DFT results

[r²SCAN ΔSCF] indium gallium oxide (amorphous, 1 In per 2 Ga), Ga atom (with a share of the trapped electrons; neighbours O at 1.84, 1.89 and 2.00 Å; nearest metal Ga at 2.47 Å; 1.57 Å from the defect) at an O vacancy (charge 0; the missing O was bonded to 2 Ga; nearest metals Ga at 1.6 Å, Ga at 1.7 Å, Ga at 2.6 Å, In at 3.3 Å and In at 3.5 Å) (remark: not checked against measurements; a learned potential made the glass): Ga 2p core-level binding energy shift relative to the Ga average in the defect-free film = -0.27 eV